DFT results

Q: What does PET-MAD-S 1.6 (machine-learned potential) give for the (010) PdCu5Zn6 surface (No. 65) (film thickness 5.7 Å)?
A: The surface formation energy is 1.46 J/m^2.

Q: What does HISS give for the (100) Ni2HfGe2 surface (No. 139) (film thickness 3.8 Å) (remark: doubtful: it includes the strain energy of another functional's geometry)?
A: The surface formation energy is 1.79 J/m^2.

Q: What does HSE give for the (100) CaRuNiSi2 surface (No. 119) (film thickness 4.0 Å) (remark: doubtful: it includes the strain energy of another functional's geometry)?
A: The surface formation energy is 1.77 J/m^2.

Q: What does HSE give for the (110) surface of LaYInGa (F-43m) (5.3 Å film) (remark: doubtful: it includes the strain energy of another functional's geometry)?
A: The surface formation energy is 0.90 J/m^2.

Q: What does OFR2 give for the (11-20) surface of BaNiO3 (P63mc) (11.2 Å film) (remark: doubtful: it includes the strain energy of another functional's geometry)?
A: The surface formation energy is 0.98 J/m^2.

Q: What does GGA-PBEsol give for the (100) Ag2CuSbTe4 surface (No. 121) (film thickness 15.5 Å)?
A: The surface formation energy is 0.43 J/m^2.

Q: What does r²SCAN give for the (100) Ag2In3 surface (No. 12) (film thickness 9.0 Å)?
A: The surface formation energy is 0.39 J/m^2.

Task: estimate the HSE result for the (010) Sc3In2Te6 surface (No. 12) (film thickness 12.3 Å) (remark: doubtful: it includes the strain energy of another functional's geometry).
Answer: surface formation energy 0.59 J/m^2

Task: estimate the DFT-LDA result for the (100) CaIr2GaSi surface (No. 129) (film thickness 8.2 Å) (remark: doubtful: it includes the strain energy of another functional's geometry).
Answer: surface formation energy 1.75 J/m^2

Task: estimate the PET-OMat-S (machine-learned potential) result for the (010) MgBe2S3 surface (No. 9) (film thickness 16.4 Å).
Answer: surface formation energy 0.54 J/m^2

Task: estimate the DFT-LDA result for the (001) Ru4Ni surface (No. 71) (film thickness 19.6 Å) (remark: doubtful: it includes the strain energy of another functional's geometry).
Answer: surface formation energy 3.24 J/m^2

Task: estimate the r2SCAN+D3(BJ) result for the (0001) surface of PdCu3 (P63/mmc) (8.4 Å film).
Answer: surface formation energy 2.06 J/m^2